At the r2SCAN meta-GGA level, the substitutional Mo-Ti pair (both on Cu sites) in copper (Fm-3m, #225) (separated by 2.49 Å, their lattice sites by 2.53 Å, 4 host atoms adjacent to both, 108-site supercell) shows a Mo magnetic moment of 0.00 Bohr magnetons and a Ti magnetic moment of 0.00 Bohr magnetons.
At the r2SCAN meta-GGA level, molybdenum incorporated on the tantalum sublattice (Mo_Ta) in AlCTa2 (P63/mmc, #194) shows a Mo magnetic moment of 0 Bohr magnetons, a trace of the relaxation volume tensor of -1.9 Å³ and a shortest Mo-C interatomic distance of 2.16 Å.
At the RPBE on r²SCAN geometries level, vacancy-mediated molybdenum diffusion in platinum dialuminide (Fm-3m, #225) (occupying the Al lattice site, associated with a missing Al atom) shows a Mo magnetic moment at the saddle point of 1.50 Bohr magnetons.